Calculated properties

We ran PBE0-D3(BJ)/SMD//B3LYP-D4 on the aqueous cleavage of the Si-Si bond of SiF3-Si(SiH3)(GeH3)2 (a cluster model of SiGe) by HF (3 further explicit waters, etchant at 1 mol/L, associative path) (remark: this method missed its lab check) and found that its free energy of the pre-reaction complex with respect to the isolated reactants at 25 °C is 31.7 kJ mol⁻¹, its Gibbs free energy of the first intermediate (adduct) relative to the separated reactants at 25 °C is 10.0 kJ mol⁻¹, its ΔG‡ of TS2 (Si–Si scission, 25 °C) measured from the separated reactants is 86.3 kJ mol⁻¹, its second-intermediate free energy referenced to the free reactants (bond broken, entering group bonded to the centre, 25 °C) is 79.3 kJ mol⁻¹, its ΔG(TS3) vs. separated reactants (Si–O formation, H transfer, 25 °C) is 78.5 kJ mol⁻¹ and its ΔGPC relative to isolated reactants (T = 25 °C) is -63.5 kJ mol⁻¹.
We ran LC-ωPBE-D3(BJ)/SMD//B3LYP-D4 on the aqueous cleavage of the Si-Ge bond of SiH3-GeH3 (a cluster model of SiGe) by HF with H3O⁺ (3 further explicit waters, etchant at 1 mol/L, its parts already together, direct path with no adduct) (remark: this method missed its lab check) and found that its free energy of the pre-reaction complex with respect to the isolated reactants at 25 °C is 27.5 kJ mol⁻¹, its Gibbs energy of activation Δ‡G with respect to the separate reactants (Si-F forms as Si-Ge breaks, transfer of 3 H, T = 25 °C) is 133.8 kJ mol⁻¹ and its ΔGPC relative to isolated reactants (T = 25 °C) is -46.6 kJ mol⁻¹.
When the aqueous cleavage of the Si-H bond of Si(OSiH3)2(SiH3)-H (a cluster model of silicon's native oxide) by F⁻ with NH4⁺ (3 additional explicit water molecules, 1 M preassociated etchant, associative pathway) is calculated with LC-ωPBE-D3(BJ)/SMD//B3LYP-D4 (remark: this method missed its lab check), the free energy of the pre-reaction complex with respect to the isolated reactants at 25 °C is 23.6 kJ mol⁻¹, the first transition-state free energy referenced to the reactants at infinite separation (silicon–fluorine bond formation, 25 °C) is 45.0 kJ mol⁻¹, the ΔG of the adduct intermediate with respect to the separate reactants at 25 °C is 29.0 kJ mol⁻¹, the Gibbs energy of the second transition state relative to the separated reactants (Si-N forms, Si-H breaks and H transfer, 25 °C) is 67.0 kJ/mol and the ΔGPC relative to isolated reactants (T = 25 °C) is -57.4 kJ mol⁻¹.
We ran PBE0-D3(BJ)/SMD//B3LYP-D4 on the aqueous cleavage of the Al-N bond of AlCl2(H2O)-NH2 (a cluster model of AlN) by HBr (3 further explicit waters, etchant at 1 mol/L, its parts already together, a path on which the metal first binds the new group) (remark: this method missed its lab check; includes the metal's uptake of water; the metal may hold too few waters) and found that its free energy of the pre-reaction complex with respect to the isolated reactants at 25 °C is -31.2 kJ mol⁻¹, its first transition-state free energy referenced to the reactants at infinite separation (aluminum–bromine bond formation, 25 °C) is 3.2 kJ mol⁻¹, its ΔG of the intermediate vs. separated reactants (bond intact, new ligand other than H2O on the metal, 25 °C) is 1.8 kJ mol⁻¹, its ΔG_TS2 (Al-N breaking + H transfer, T = 25 °C, relative to the free reactants) is 61.2 kJ mol⁻¹ and its ΔGPC relative to isolated reactants (T = 25 °C) is -10.6 kJ mol⁻¹.
When the aqueous cleavage of the Si-N bond of Si(NH2)3-NH2 (a cluster model of silicon nitride) by acid hydrolysis with H3O⁺ (no further explicit waters, etchant at 1 mol/L, associative path) is calculated with ωB97M-V/C-PCM//B3LYP-D4 (remark: this method missed its lab check; with so few waters the separated reactants lie too high, so the etchant seems too reactive), the free energy of the pre-reaction complex with respect to the isolated reactants at 25 °C is -114.6 kJ mol⁻¹, the Gibbs energy of activation for TS1 measured from the separated reactants (Si-O formation and H transfer, 25 °C) is -57.3 kJ mol⁻¹, the ΔG of the adduct intermediate with respect to the separate reactants at 25 °C is -182.1 kJ mol⁻¹, the ΔG(isolated reactants → transition state 2) for cleavage of the Si–N bond at 25 °C is -150.3 kJ mol⁻¹ and the ΔGPC relative to isolated reactants (T = 25 °C) is -173.6 kJ mol⁻¹.
We ran r2SCAN-D4/SMD//B3LYP-D4 on the aqueous oxidation of the Si-P bond of SiH2(OH)-PH2 (a cluster model of phosphorus-doped silicon) by H2O2 with HCl (3 further explicit waters, etchant at 1 mol/L, its parts already together, multistep oxidation) (remark: this method missed its lab check) and found that its free energy of the pre-reaction complex with respect to the isolated reactants at 25 °C is 15.0 kJ mol⁻¹, its ΔG‡(TS1) relative to separated reactants (Si–O formation + 2 H transfers, 25 °C) is 56.6 kJ mol⁻¹, its ΔG of the adduct intermediate with respect to the separate reactants at 25 °C is 46.4 kJ mol⁻¹, its G(TS2) − G(separated reactants) at 25 °C (TS2: P–O formation, Si–P and O–O cleavage, H transfer) is 52.2 kJ mol⁻¹ and its ΔGPC relative to isolated reactants (T = 25 °C) is -414.1 kJ mol⁻¹.
When the aqueous cleavage of the Ge-Si bond of Ge(OH)-Si at a corner of a ten-atom cage cut from silicon and capped with H, as on a (111) face, with Si elsewhere (a cluster model of SiGe) by F⁻ (reactants plus 3 explicit H2O, etchant conc. 1 M, direct non-adduct route) is calculated with LC-ωPBE-D3(BJ)/SMD//B3LYP-D4 (remark: this method missed its lab check), the free energy of the pre-reaction complex with respect to the isolated reactants at 25 °C is 27.8 kJ mol⁻¹, the relative free energy of the TS (Ge-F formation, Ge-Si cleavage and H transfer, separated reactants = 0, 25 °C) is 167.5 kJ mol⁻¹ and the ΔGPC relative to isolated reactants (T = 25 °C) is 50.0 kJ mol⁻¹.
We ran LC-ωPBE-D3(BJ)/SMD//B3LYP-D4 on the aqueous oxidation of the Si-Ge bond in Si(GeH3)3-GeH3, a cluster model of SiGe, by peracetic acid with HF (1 mol dm⁻³ preassociated etchant, 3 further water molecules treated explicitly, oxidation in one elementary step) (remark: this method missed its lab check) and found that its free energy of the pre-reaction complex with respect to the isolated reactants at 25 °C is 17.3 kJ mol⁻¹, its Gibbs energy of the transition state relative to the separated reactants (Si-O forms, Ge-O forms, Si-Ge breaks, O-O breaks and 3 H transfers, 25 °C) is 143.0 kJ mol⁻¹ and its ΔGPC relative to isolated reactants (T = 25 °C) is -385.8 kJ mol⁻¹.
We ran LC-ωPBE-D3(BJ)/SMD//B3LYP-D4 on the aqueous cleavage of the Si-O bond of Si(OH)2F-OSi(OH)3 (a cluster model of SiO2) by HF2⁻ (2 further explicit waters, etchant at 1 mol/L, associative path) (remark: this method missed its lab check) and found that its free energy of the pre-reaction complex with respect to the isolated reactants at 25 °C is -9.1 kJ mol⁻¹, its first transition-state free energy referenced to the reactants at infinite separation (silicon–fluorine bond formation, 25 °C) is 21.3 kJ mol⁻¹, its ΔG of the adduct intermediate with respect to the separate reactants at 25 °C is 6.3 kJ mol⁻¹, its ΔG_TS2 (Si-O breaking + H transfer, T = 25 °C, relative to the free reactants) is 33.5 kJ mol⁻¹ and its ΔGPC relative to isolated reactants (T = 25 °C) is -7.3 kJ mol⁻¹.
We ran PBE0-D3(BJ)/SMD//B3LYP-D4 on Si-Si oxidation in the Si(SiH3)(OH)2-SiH3 silicon cluster model by H2O2(aq) (with 2 extra water molecules treated explicitly, 1 mol L⁻¹ etchant, oxidation via a multistep mechanism) (remark: this method missed its lab check) and found that its free energy of the pre-reaction complex with respect to the isolated reactants at 25 °C is 14.0 kJ mol⁻¹, its Gibbs free energy of the first intermediate (adduct) relative to the separated reactants at 25 °C is 77.8 kJ mol⁻¹, its Gibbs free energy of the second intermediate (adduct) relative to the separated reactants at 25 °C is 43.9 kJ mol⁻¹, its TS3 Gibbs energy relative to the separated reactants at 25 °C (Si-O formation, Si-Si rupture, O-O rupture, H transfer) is 69.5 kJ mol⁻¹ and its ΔGPC relative to isolated reactants (T = 25 °C) is -510.3 kJ mol⁻¹.
When low-k organosilicate cluster model Si(CH3)2O(SiH2O)2 (ring), Si-O bond of Si(CH3)2-O, aqueous cleavage by HF2⁻ (with 3 extra explicit water molecules and 1 M etchant, via an associative route) is calculated with LC-ωPBE-D3(BJ)/SMD//B3LYP-D4 (remark: this method missed its lab check), the free energy of the pre-reaction complex with respect to the isolated reactants at 25 °C is 31.0 kJ mol⁻¹, the first transition-state free energy referenced to the reactants at infinite separation (silicon–fluorine bond formation, 25 °C) is 94.0 kJ mol⁻¹, the ΔG of the adduct intermediate with respect to the separate reactants at 25 °C is 73.5 kJ mol⁻¹, the ΔG_TS2 (Si-O breaking + H transfer, T = 25 °C, relative to the free reactants) is 73.1 kJ mol⁻¹ and the ΔGPC relative to isolated reactants (T = 25 °C) is 18.8 kJ mol⁻¹.
When the breaking of the germanium-germanium bond in Ge(GeH3)(OH)2-GeH3 (a molecular model of germanium) by the HF2⁻ ion in water (with 4 extra explicit water molecules and 1 M etchant, via an associative route) is calculated with PBE0-D3(BJ)/SMD//B3LYP-D4 (remark: this method missed its lab check), the free energy of the pre-reaction complex with respect to the isolated reactants at 25 °C is 12.9 kJ mol⁻¹, the first transition-state free energy referenced to the reactants at infinite separation (germanium–fluorine bond formation, 25 °C) is 62.7 kJ mol⁻¹, the Gibbs free energy of the first intermediate (adduct) relative to the separated reactants at 25 °C is 39.5 kJ mol⁻¹, the TS2 free energy referenced to the infinitely separated reactants (Ge–Ge bond rupture and H transfer, 25 °C) is 107.1 kJ mol⁻¹, the second-intermediate free energy referenced to the free reactants (bond broken, entering group bonded to the centre, 25 °C) is 105.6 kJ mol⁻¹ and the Gibbs free energy of TS3 (H transfer) relative to the separated reactants at 25 °C is 113.0 kJ mol⁻¹.
We ran ωB97M-V/C-PCM//B3LYP-D4 on the aqueous cleavage of the Ge-O bond of Ge(OH)3-OSiH3 (a cluster model of SiGe's oxide) by HF2⁻ (no further explicit waters, etchant at 1 mol/L, associative path) (remark: this method missed its lab check; with so few waters the separated reactants lie too high, so the etchant seems too reactive) and found that its free energy of the pre-reaction complex with respect to the isolated reactants at 25 °C is -4.8 kJ mol⁻¹, its first transition-state free energy referenced to the reactants at infinite separation (germanium–fluorine bond formation, 25 °C) is -3.1 kJ mol⁻¹, its ΔG of the adduct intermediate with respect to the separate reactants at 25 °C is -12.0 kJ mol⁻¹, its ΔG_TS2 (Ge-O breaking + H transfer, T = 25 °C, relative to the free reactants) is 18.0 kJ mol⁻¹ and its ΔGPC relative to isolated reactants (T = 25 °C) is -30.2 kJ mol⁻¹.
When aqueous Si-O bond breaking by two HF etchant molecules in the Si(CH3)(OH)2-OSi(OH)3 cluster model of low-k carbon-doped oxide (3 additional explicit water molecules, 1 M preassociated etchant, associative pathway) is calculated with LC-ωPBE-D3(BJ)/SMD//B3LYP-D4 (remark: this method missed its lab check), the free energy of the pre-reaction complex with respect to the isolated reactants at 25 °C is 18.5 kJ mol⁻¹, the first transition-state free energy referenced to the reactants at infinite separation (silicon–fluorine bond formation, 25 °C) is 70.1 kJ mol⁻¹, the ΔG of the adduct intermediate with respect to the separate reactants at 25 °C is 61.3 kJ mol⁻¹ and the ΔGPC relative to isolated reactants (T = 25 °C) is 14.0 kJ mol⁻¹.
We ran LC-ωPBE-D3(BJ)/SMD//B3LYP-D4 on Si(GeH3)3-H + H2O2 + HF in water, oxidation at the Si-H bond (cluster model of SiGe) (1 mol dm⁻³ preassociated etchant, 3 further water molecules treated explicitly, oxidation in one elementary step) (remark: this method missed its lab check) and found that its free energy of the pre-reaction complex with respect to the isolated reactants at 25 °C is 17.0 kJ mol⁻¹, its Gibbs free energy of activation relative to the separated reactants at 25 °C (Si–O and H–O forming, Si–H and O–O breaking, 4 H transferred) is 164.6 kJ mol⁻¹ and its ΔGPC relative to isolated reactants (T = 25 °C) is -388.7 kJ mol⁻¹.
We ran DLPNO-CCSD(T)/CBS//B3LYP-D4 plus ωB97M-V/SMD solvation on the Si–H bond-breaking reaction of silicon with HF in aqueous media (cluster model: SiH(SiH3)(OH)–H) (with 3 extra explicit water molecules and 1 M etchant, via an associative route) (remark: this method missed its lab check) and found that its free energy of the pre-reaction complex with respect to the isolated reactants at 25 °C is 23.9 kJ mol⁻¹, its ΔG of the adduct intermediate with respect to the separate reactants at 25 °C is 69.5 kJ mol⁻¹, its Gibbs free energy ΔG at 25 °C of the second transition state, in which the Si–H bond breaks and hydrogen is transferred, referenced to infinitely separated reactants is 73.2 kJ mol⁻¹ and its ΔGPC relative to isolated reactants (T = 25 °C) is -73.9 kJ mol⁻¹.
We ran PBE0-D3(BJ)/SMD//B3LYP-D4 on the breaking of the Si-O bond in a cluster model of SiO2, Si(OH)3-OSiH3, on reaction with H3PO4 in the aqueous phase (with 4 extra explicit water molecules and 1 M etchant, via an associative route) (remark: this method missed its lab check) and found that its free energy of the pre-reaction complex with respect to the isolated reactants at 25 °C is 13.5 kJ mol⁻¹, its ΔG of the adduct intermediate with respect to the separate reactants at 25 °C is 46.4 kJ mol⁻¹, its ΔG_TS2 (Si-O breaking + H transfer, T = 25 °C, relative to the free reactants) is 62.1 kJ mol⁻¹ and its ΔGPC relative to isolated reactants (T = 25 °C) is 19.7 kJ mol⁻¹.
When the breaking of the Ga-N bond in a cluster model of GaN, GaCl2(H2O)-NHGa(OH)2(H2O), on reaction with HF in the aqueous phase (3 added explicit waters, c(etchant) = 1 mol/L, via initial addition of the new group to the metal) is calculated with ωB97M-V/SMD//B3LYP-D4 (remark: this method missed its lab check; includes the metal's uptake of water; the metal may hold too few waters; forms with a further bridge, which can be much lower, were left out), the free energy of the pre-reaction complex with respect to the isolated reactants at 25 °C is -5.5 kJ mol⁻¹, the first transition-state free energy referenced to the reactants at infinite separation (gallium–fluorine bond formation, 25 °C) is 15.4 kJ mol⁻¹, the ΔG of the intermediate vs. separated reactants (bond intact, new ligand other than H2O on the metal, 25 °C) is -16.1 kJ mol⁻¹, the ΔG(isolated reactants → transition state 2) for cleavage of the Ga–N bond at 25 °C is 40.8 kJ mol⁻¹ and the ΔGPC relative to isolated reactants (T = 25 °C) is -36.2 kJ mol⁻¹.
When hydrolytic Si–H scission in SiF3-H by H3O⁺ under acidic aqueous conditions (with 3 extra explicit water molecules and 1 M etchant, via an associative route) is calculated with LC-ωPBE-D3(BJ)/SMD//B3LYP-D4 (remark: this method missed its lab check; probably too high, as the hydronium must stay beside the bond), the free energy of the pre-reaction complex with respect to the isolated reactants at 25 °C is 38.9 kJ mol⁻¹, the Gibbs energy of the first transition state relative to the separated reactants (2 Si-O bonds form and H transfer, 25 °C) is 90.6 kJ/mol, the ΔG of the adduct intermediate with respect to the separate reactants at 25 °C is 64.5 kJ mol⁻¹, the Gibbs free energy ΔG at 25 °C of the second transition state, in which the Si–H bond breaks and hydrogen is transferred, referenced to infinitely separated reactants is 105.9 kJ mol⁻¹ and the ΔGPC relative to isolated reactants (T = 25 °C) is -35.7 kJ mol⁻¹.
We ran r2SCAN-D4/SMD//B3LYP-D4 on ScF2(H2O)–NHSc(OH)2(H2O) + H2O (aqueous Sc–N cleavage, ScN cluster model) (+3 explicit H2O, pure H2O, hydrolysis) (remark: this method missed its lab check; includes the metal's uptake of water; the metal may hold too few waters; forms with a further bridge, which can be much lower, were left out) and found that its free energy of the pre-reaction complex with respect to the isolated reactants at 25 °C is -82.0 kJ mol⁻¹, its free-energy level of the transition state relative to the separated reactants, Sc-N bond scission with H transfer, 25 °C is -40.5 kJ mol⁻¹ and its ΔGPC relative to isolated reactants (T = 25 °C) is -148.4 kJ mol⁻¹.
When Si-Si bond scission of SiH3-SiH3 by water in aqueous solution (silicon cluster model) (+6 explicit H2O, pure H2O, associative) is calculated with r2SCAN-D4/SMD//B3LYP-D4 (remark: this method missed its lab check), the free energy of the pre-reaction complex with respect to the isolated reactants at 25 °C is 25.0 kJ mol⁻¹, the ΔG‡(TS1) relative to separated reactants (Si–O formation + 2 H transfers, 25 °C) is 95.8 kJ mol⁻¹, the Gibbs free energy of the first intermediate (adduct) relative to the separated reactants at 25 °C is 92.2 kJ mol⁻¹, the ΔG‡ of TS2 (Si–Si scission, 25 °C) measured from the separated reactants is 113.6 kJ mol⁻¹, the second-intermediate free energy referenced to the free reactants (bond broken, entering group bonded to the centre, 25 °C) is 92.7 kJ mol⁻¹ and the Gibbs free energy of TS3 (H transfer) relative to the separated reactants at 25 °C is 88.1 kJ mol⁻¹.
We ran PBE0-D3(BJ)/SMD//B3LYP-D4 on Si–Si bond breaking by HF attack on Si(SiH3)(OH)2-SiH3 in water (cluster model for Si) (with 4 extra explicit water molecules and 1 M etchant, via an associative route) (remark: this method missed its lab check) and found that its free energy of the pre-reaction complex with respect to the isolated reactants at 25 °C is 15.1 kJ mol⁻¹, its first transition-state free energy referenced to the reactants at infinite separation (silicon–fluorine bond formation, 25 °C) is 62.2 kJ mol⁻¹, its ΔG of the adduct intermediate with respect to the separate reactants at 25 °C is 44.0 kJ mol⁻¹, its ΔG(25 °C) for separated reactants → TS2 (2 H transfers accompanying Si–Si cleavage) is 72.6 kJ mol⁻¹ and its ΔGPC relative to isolated reactants (T = 25 °C) is -89.7 kJ mol⁻¹.
We ran ωB97M-V/SMD//B3LYP-D4 on the cleavage of the B–O bond of [BF3-OSiH3]⁻ (a cluster model for borosilicate glass) by OH⁻ in water (reactants plus 3 explicit H2O, etchant conc. 1 M, direct non-adduct route) (remark: this method missed its lab check; continuum solvation is poor at so high a charge) and found that its free energy of the pre-reaction complex with respect to the isolated reactants at 25 °C is 32.3 kJ mol⁻¹, its relative free energy of the transition state with respect to the separated reactants, one B-O bond forms, another B-O bond breaks and H transfers, 25 °C is 190.5 kJ mol⁻¹ and its ΔGPC relative to isolated reactants (T = 25 °C) is 4.3 kJ mol⁻¹.
When the aqueous-phase reaction of Si(OH)3-OH with water that breaks the Si–O bond (+2 explicit H2O, pure H2O, associative) is calculated with ωB97M-V/SMD//B3LYP-D4 (remark: this method missed its lab check), the free energy of the pre-reaction complex with respect to the isolated reactants at 25 °C is 14.3 kJ mol⁻¹, the ΔG of the adduct intermediate with respect to the separate reactants at 25 °C is 97.9 kJ mol⁻¹ and the ΔGPC relative to isolated reactants (T = 25 °C) is 11.8 kJ mol⁻¹.
We ran LC-ωPBE-D3(BJ)/SMD//B3LYP-D4 on the aqueous cleavage of the Si-Ge bond of Si(GeH3)2(OH)-GeH3 (a cluster model of SiGe) by acid hydrolysis with H3O⁺ (3 further explicit waters, etchant at 1 mol/L, direct path with no adduct) (remark: this method missed its lab check; probably too high, as the hydronium must stay beside the bond) and found that its free energy of the pre-reaction complex with respect to the isolated reactants at 25 °C is 30.5 kJ mol⁻¹, its ΔG(separated reactants → TS1) at 25 °C for Si–Ge cleavage with Si–O formation and H transfer is 156.0 kJ mol⁻¹, its free energy at 25 °C of the bond-cleaved intermediate with a new group on the centre, relative to the isolated reactants is 136.4 kJ mol⁻¹, its free energy of the second transition state (3 hydrogen transfers) with respect to the isolated reactants at 25 °C is 138.7 kJ mol⁻¹ and its ΔGPC relative to isolated reactants (T = 25 °C) is -31.5 kJ mol⁻¹.
When the breaking of the Si-O bond in a cluster model of SiO2, SiF3-OSiH3, on reaction with H3PO4 in the aqueous phase (with 4 extra explicit water molecules and 1 M etchant, via an associative route) is calculated with ωB97M-V/C-PCM//B3LYP-D4 (remark: this method missed its lab check), the free energy of the pre-reaction complex with respect to the isolated reactants at 25 °C is 23.0 kJ mol⁻¹, the first transition-state free energy referenced to the reactants at infinite separation (silicon–oxygen bond formation, 25 °C) is 24.9 kJ mol⁻¹, the Gibbs free energy of the first intermediate (adduct) relative to the separated reactants at 25 °C is 9.1 kJ mol⁻¹, the Gibbs energy of the Si–O bond-forming transition state (TS2) at 25 °C measured from the reactants at infinite separation is 46.2 kJ mol⁻¹, the Gibbs free energy of the second intermediate (adduct) relative to the separated reactants at 25 °C is 16.1 kJ mol⁻¹ and the ΔG(INT3, adduct) vs. separated reactants at 25 °C is 27.9 kJ mol⁻¹.
When neutral hydrolysis of the Si–O bond in the Ti silicate model cluster SiF3-OTi(OH)3 in water (+3 explicit H2O, pure H2O, associative) is calculated with LC-ωPBE-D3(BJ)/SMD//B3LYP-D4 (remark: this method missed its lab check; includes the metal's uptake of water; the metal may hold too few waters; forms with a further bridge, which can be much lower, were left out), the free energy of the pre-reaction complex with respect to the isolated reactants at 25 °C is 2.1 kJ mol⁻¹, the Gibbs energy of activation for TS1 measured from the separated reactants (Si-O formation and H transfer, 25 °C) is 24.6 kJ mol⁻¹, the Gibbs free energy of the first intermediate (adduct) relative to the separated reactants at 25 °C is -9.1 kJ mol⁻¹, the TS2 free energy referenced to the free reactants (H-transfer step, T = 25 °C) is 28.5 kJ mol⁻¹, the Gibbs free energy of the second intermediate (adduct) relative to the separated reactants at 25 °C is 10.9 kJ mol⁻¹ and the ΔGPC relative to isolated reactants (T = 25 °C) is -0.7 kJ mol⁻¹.
When the aqueous cleavage of the Ge-O bond of GeH(GeH3)2-OH (a cluster model of germanium) by OH⁻ (with 3 extra explicit water molecules and 1 M etchant, via an associative route) is calculated with LC-ωPBE-D3(BJ)/SMD//B3LYP-D4 (remark: this method missed its lab check), the free energy of the pre-reaction complex with respect to the isolated reactants at 25 °C is 17.0 kJ mol⁻¹, the Gibbs energy of activation for TS1 measured from the separated reactants (Ge-O formation and H transfer, 25 °C) is 39.9 kJ mol⁻¹, the ΔG of the adduct intermediate with respect to the separate reactants at 25 °C is 40.1 kJ mol⁻¹, the ΔG_TS2 (Ge-O breaking + H transfer, T = 25 °C, relative to the free reactants) is 40.3 kJ mol⁻¹ and the ΔGPC relative to isolated reactants (T = 25 °C) is 18.7 kJ mol⁻¹.
When the aqueous oxidation of the Ge-H bond of Ge(SiH3)3-H (a cluster model of SiGe) by H2O2 with HCl (3 further explicit waters, etchant at 1 mol/L, its parts already together, one-step oxidation) is calculated with PBE0-D3(BJ)/SMD//B3LYP-D4 (remark: this method missed its lab check), the free energy of the pre-reaction complex with respect to the isolated reactants at 25 °C is 28.9 kJ mol⁻¹, the relative Gibbs energy of the TS referenced to separated reactants (Ge-O forms, H-O forms, Ge-H breaks, O-O breaks, H transfers, 25 °C) is 105.1 kJ mol⁻¹ and the ΔGPC relative to isolated reactants (T = 25 °C) is -353.9 kJ mol⁻¹.
We ran ωB97M-V/C-PCM//B3LYP-D4 on Si-Si oxidation in the SiH2(SiH3)-SiH3 silicon cluster model by H2O2(aq) (with 4 extra water molecules treated explicitly, 1 mol L⁻¹ etchant, oxidation via a multistep mechanism) (remark: this method missed its lab check) and found that its free energy of the pre-reaction complex with respect to the isolated reactants at 25 °C is 36.1 kJ mol⁻¹, its G(intermediate) − G(separated reactants) with the bond still intact at 25 °C is 106.3 kJ mol⁻¹, its ΔG(TS2) vs. separated reactants (Si–O forming, Si–Si and O–O breaking, 25 °C) is 125.2 kJ mol⁻¹ and its ΔGPC relative to isolated reactants (T = 25 °C) is -465.1 kJ mol⁻¹.
When the aqueous cleavage of the Si-Si bond of Si(OH)3-SiH2CH3 (a cluster model of carbon-doped silicon) by water (+3 explicit H2O, pure H2O, associative) is calculated with DLPNO-CCSD(T)/CBS//B3LYP-D4 plus ωB97M-V/SMD solvation (remark: this method missed its lab check), the free energy of the pre-reaction complex with respect to the isolated reactants at 25 °C is 13.6 kJ mol⁻¹, the ΔG‡(TS1) relative to separated reactants (Si–O formation + 3 H transfers, 25 °C) is 118.8 kJ mol⁻¹, the ΔG of the adduct intermediate with respect to the separate reactants at 25 °C is 58.0 kJ mol⁻¹, the ΔG(25 °C) for separated reactants → TS2 (4 H transfers accompanying Si–Si cleavage) is 135.6 kJ mol⁻¹ and the ΔGPC relative to isolated reactants (T = 25 °C) is -100.2 kJ mol⁻¹.
We ran ωB97M-V/C-PCM//B3LYP-D4 on the aqueous cleavage of the Hf-O bond of Hf(OH)3-OHf(OH)3 (a cluster model of HfO2) by H3PO4 (no further explicit waters, etchant at 1 mol/L, a path on which the metal first binds the new group) (remark: this method missed its lab check; includes the metal's uptake of water; the metal may hold too few waters; forms with a further bridge, which can be much lower, were left out) and found that its free energy of the pre-reaction complex with respect to the isolated reactants at 25 °C is -0.7 kJ mol⁻¹, its ΔG for forming the first intermediate, with the bond unbroken and a new non-water ligand on the metal, from the separate reactants at 25 °C is -13.8 kJ mol⁻¹, its G(INT2) − G(separated reactants) at 25 °C (bond intact, new non-aqua ligand on the metal) is -77.4 kJ mol⁻¹, its Gibbs free energy of the third intermediate (bond intact, new non-water ligand on the metal) relative to the separated reactants at 25 °C is -37.5 kJ mol⁻¹, its Gibbs energy of the Hf–O bond-forming transition state TS4 referenced to infinitely separated reactants at 25 °C is -19.3 kJ mol⁻¹ and its ΔG_INT4 relative to infinitely separated reactants (bond unbroken, new group other than water bound to the metal), 25 °C is -78.3 kJ mol⁻¹.